DFT results

[PET-OMat-S+D3(BJ) (machine-learned potential)] SrGaAlSe4(1 0 1) [P4/nbm], 12.0 Å thick: surface energy = 0.73 J/m2
[hybrid DFT (HSE06)] Mg3Y3PtPd2(10-10) [P-62m], 12.6 Å thick (remark: doubtful: it includes the strain energy of another functional's geometry): surface energy = 1.17 J/m2